Simulation summary

With optB88-vdW//r2SCAN+rVV10, we obtain for the reaction [C5H7O2]* + HfCp2Cl2 → Cl* + [C5H7O2]Hf(C5H5)2Cl* (HfCp2Cl2 = dichlorobis(cyclopentadienyl)hafnium) at a full inhibitor layer of acetylacetone (enol) (bound by Hacac → C5H7O2* + ½ H2; 2.7 per nm²) on pristine W(110) (1.48 nm² cell) (remark: not checked against measurements) a ΔE, separated reactants → adsorbed products of 0.00 eV.
With r2SCAN+rVV10, we obtain for the reaction O-InMe2* + O3 → O-InMe(OOOMe)* (oxidant's insertion; following O-H* + InMe3 → O-InMe2* + CH4; the grafted In is bonded to one O and one OH of the surface) on α-cristobalite SiO₂(101) with 4.9 Q3 silanols (single Si-OH) per nm² (1.63 nm² cell) (remark: not checked against measurements) a reaction energy relative to the separated reactants of -2.71 eV and a reaction energy ΔE, separated reactants → product, at the most favorable site found of -3.04 eV.
Calculations on the Al(CH₃)₂ + TiBr₄ → Al(CH₃)₂Br + TiBr₃ reaction with all species adsorbed on Al-terminated Al₃Ti(110) with optB88-vdW//rev-vdW-DF2 (remark: this method puts whole depositions too far uphill; the program warned about an electronic state; an adsorbate has partly split) yield a reaction energy E_rxn, non-interacting separate adsorbates of 0.23 eV.
Calculations on the reaction AsH2* + H* → AsH* + H2(g) (elimination from an adsorbed fragment; the group's H leaves with the other site's H) at two neighbouring rebonded atoms at a step's foot (Si-AsH2 and Si-H) on otherwise H-covered Si(001)-2×1 with rebonded SB steps (4.73 nm² cell) with RPBE//r2SCAN+rVV10 (remark: not checked against measurements) yield a reaction energy to separated products at the most favorable site found of 0.94 eV.
With optB88-vdW//r2SCAN+rVV10, we obtain for the reaction [C3H8N]* + Hf(NMe2)4 → NMe2* + [C3H8N]Hf(NMe2)3* (Hf(NMe2)4 = tetrakis(dimethylamido)hafnium) at a full inhibitor layer of trimethylamine (bound by NMe3 → C3H8N* + ½ H2; 3.2 per nm²), less one molecule per cell, on pristine Ru(0001) (1.57 nm² cell) (remark: not checked against measurements) a ΔE, separated reactants → adsorbed products of -0.43 eV.
Calculations on the reaction SiHCl2* → SiCl2* + H* (decomposition of an adsorbed fragment; the group's H moves to a surface Ge atom that is two bonds from its site, and its Si atom bonds to a surface Ge atom that is three or more bonds from its site) at the two atoms of one dimer (Ge-SiHCl2 and Ge-H) on otherwise bare Si(001)-2×1 with a single-atomic-layer Ge termination (2.36 nm² cell) with HSE06-D3(BJ)//r2SCAN+rVV10 (remark: not checked against measurements; a bare dimer is flat rather than buckled in some state) yield a reaction energy (negative = exothermic) of 1.62 eV and a reaction energy for forming the product at the most favorable site found of -0.36 eV.
Calculations on the reaction [C2H6N]* + HfCl4 → Cl* + [C2H6N]HfCl3* at a full inhibitor layer of (dimethylamino)trimethylsilane (bound by SiMe3(NMe2) → SiC3H9* + C2H6N*; 0.8 per nm²) on clean, unfunctionalized surface of amorphous HfO₂ (1.19 nm² cell) with r2SCAN+rVV10 (remark: not checked against measurements; one patch of a glass that a learned potential made; other bonds change too) yield a reaction energy including product desorption, relative to the separated reactants of -0.28 eV.
With RPBE//rev-vdW-DF2, we obtain for the reaction cyclo[C(CH2CH3)CH2CH2CH2CH2]* → cyclo[C(CH2CH3)CH2CH2CH2CH]* + H* on Rh(211) (remark: not checked against measurements) a reaction energy E_rxn, non-interacting separate adsorbates of -0.65 eV.
With r2SCAN+rVV10//rev-vdW-DF2, we obtain for the reaction MoH((CH3)3CN)2Cl* → Mo((CH3)3CN)2Cl* + H* on Mo(110) (remark: this method puts whole depositions too far uphill; a ligand is bound by another atom than usual) a reaction energy E_rxn, non-interacting separate adsorbates of 0.43 eV.
With optB88-vdW//rev-vdW-DF2, we obtain for the reaction Cu(P(CH3)3)(acac)* → Cu(P(CH3)3)* + acac* on Al-terminated θ-CuAl2(001) (acac: acetylacetonate) (remark: this method puts whole depositions too far uphill; a bond is so stretched that an adsorbate may be little more than its pieces; the surface itself rearranges) a reaction energy E_rxn, non-interacting separate adsorbates of -0.63 eV.
With optB88-vdW//rev-vdW-DF2, we obtain for the reaction Ir(CH3C(O)CHC(CH2)O)(acac)2* → Ir(acac)2* + CH3C(O)CHC(CH2)O* on Si-terminated IrSi(011) (axes b < a < c) (acac: acetylacetonate) (remark: this method puts whole depositions too far uphill) a reaction energy E_rxn, non-interacting separate adsorbates of -2.05 eV.
Calculations on CHNH₂* dissociation into NH₂* and CH* on the N/Ti-terminated TiN(100) surface with optB88-vdW//rev-vdW-DF2 (remark: not checked against measurements) yield a reaction energy E_rxn, non-interacting separate adsorbates of 0.18 eV.
Calculations on the reaction Si-O + HF → Si-F + H-O of one molecule with one Si-O bond in amorphous silicon oxycarbide with 9% C and no H (modelled as Si42C10O64) (at one 1.7 Å bond picked for a low transition state, with the attacked Si bonded to 3 O and 1 C, and the leaving O to 2 Si at an angle of 125° to the bond) with r2SCAN+rVV10 (remark: this method missed its lab check on reaction energies; the glass is a bond-switching model) yield a reaction energy relative to the gas-phase molecule and the pristine glass (negative = exothermic) of -1.87 eV.
Calculations on the AlH(CH₃)₂ + TaBr₅ → AlH(CH₃)₂Br + TaBr₄ reaction with all species adsorbed on Al-terminated Al₃Ta(110) with rev-vdW-DF2 (remark: this method puts whole depositions too far uphill) yield a reaction energy E_rxn, non-interacting separate adsorbates of -0.93 eV.
With HSE06-D3(BJ)//r2SCAN+rVV10, we obtain for the reaction SiH2(g) → SiH2* (addition to dangling bonds; one Si atom bonds to the bare site) at a bare Si atom on otherwise hydrogen-covered 4H-SiC(112̄0) (a neighbouring C bears H, 1.07 nm² cell) (remark: not checked against measurements; a structure isn't fully relaxed) a reaction energy relative to the separated reactants of -2.92 eV.
With rev-vdW-DF2, we obtain for CH₂OH* dissociation into CH₂* and OH* on the Co/Si-terminated CoSi(100) surface (remark: not checked against measurements) a reaction energy E_rxn, non-interacting separate adsorbates of -0.96 eV.